Calculated properties

a shorted capacitor of tetragonal (P4mm) KNbO3 (001) between Fe(001) electrodes, 17 cation planes thick, ending in KO, bcc Fe strained to fit the film, abrupt single-domain model | r2SCAN+rVV10 (remark: not checked against measurements) | lower principal strain of the electrode to fit the film (positive if tensile) -1.8 % | higher principal strain of the electrode to fit the film (positive if tensile) -1.8 %
ferroelectric orthorhombic (Pca2_1) Hf0.5Zr0.5O2(001) sandwiched between short-circuited Si-terminated CoSi2(001) electrodes, 8 cation planes thick, ordered alloy, fluorite-type CoSi2 strained to fit the film, abrupt single-domain model, polarization counted from cubic fluorite, with 1/2 N added for each outermost cation at its top interface, at the top electrode | TASK on r2SCAN+rVV10 geometries (remark: the same calculation in r2SCAN+rVV10 missed its lab check; the electrode is strained by up to 5.1%; includes any change in the interface's bonding) | change in the electron barrier on polarization switching (pointing away from the electrode minus toward it) 0.14 eV